First-principles data

* bixbyite In2O3, In monovacancy, net charge +2, electron spin 3/2, host In site with 6 bonds to O averaging 2.19 Å, symmetry close to C2: PBEsol on HSE06 geometries (remark: a lower, rearranged state exists; the state is in doubt; the ground state is unsure; not a gapped ground state in this method) total indium spin population -0.03 electrons, total oxygen spin population 3.03 electrons